DFT results

Calculations on Bi incorporated on the Pt sublattice (BiPt) (site 5 of 5) in triclinic Pt5Se9Te (space group P1) (substituted fraction x = 1/10) with LDA yield a DOS near E_F (about ±0.4 eV) of 0.271 states/eV per atom.

Calculations on a neutral vacancy on the Al sublattice (VAl) in tetragonal Al4GaRhSc (space group P4/mmm) (supercell of 28 atoms) with MS-B86bl yield a DOS near E_F (about ±0.4 eV) of 0.352 states/eV per atom.

Calculations on tetragonal Ag2Au2Sr (space group I4/mmm) with BEEF-vdW yield a DOS near E_F (about ±0.4 eV) of 0.345 states/eV per atom.

With PBEsol, we obtain for Sb incorporated on the W sublattice (SbW) (site 2 of 3) in orthorhombic N4TaW3 (space group Pmm2) (substituted fraction x = 1/12) a DOS near E_F (about ±0.4 eV) of 0.406 states/eV per atom.

Calculations on Ga substituting for In (site 1 of 3) in Y2PdIn8 (space group P4/mmm) (1 in 24) with PBEsol yield a DOS near E_F (about ±0.4 eV) of 0.356 states/eV per atom.

Calculations on YbRh2Si2 (space group I4/mmm) with r2SCAN+rVV10 yield a DOS near E_F (about ±0.4 eV) of 2.146 states/eV per atom.

Calculations on Na substituting for Ca in CaRuO3 (space group P6322) (1 in 6) with PBEsol yield a DOS near E_F (about ±0.4 eV) of 0.559 states/eV per atom.

Calculations on Ti incorporated on the Nb sublattice (TiNb) (site 1 of 2) in monoclinic NbRh (space group P2/m) (substituted fraction x = 1/12) with HSE06 (remark: doubtful: the cell isn't fully relaxed) yield a DOS near E_F (about ±0.4 eV) of 0.553 states/eV per atom.

Calculations on Sb incorporated on the Sn sublattice (SbSn) (site 1 of 4) in trigonal GeSi3Sn2 (space group P3m1) (substituted fraction x = 1/12) with r2SCAN+SOC yield a DOS near E_F (about ±0.4 eV) of 0.193 states/eV per atom.

Calculations on TaRhGe (space group Pnma) with PBEsol yield a DOS near E_F (about ±0.4 eV) of 0.393 states/eV per atom.

With rev-vdW-DF2, we obtain for rhombohedral C8Ta5Ti3 (space group R3m) a DOS near E_F (about ±0.4 eV) of 0.291 states/eV per atom.

With HSE06, we obtain for a neutral interstitial H atom (H_i) in tetragonal Sc2Te (space group I4/mmm) (supercell of 30 atoms) a DOS near E_F (about ±0.4 eV) of 0.679 states/eV per atom.